Computed values

1. zinc-blende silicon carbide, fluorine incorporated on the carbon sublattice (F_C), 3C polytype, charge +2, spin 1/2, about C3v symmetry, nucleus: C with 4 Si at 1.87 to 1.89 Å, 3.57 Å from the atom with the most spin, mean of 3 alike: r2SCAN on HSE06 geometries (remark: probably depends on the cell's size; in a test radical the isotropic part was over 25% off the all-electron value) ¹³C isotropic hyperfine parameter a_iso 11.5 MHz, axial component b of the carbon-13 hyperfine tensor (A∥ = a + 2b) 0.06 MHz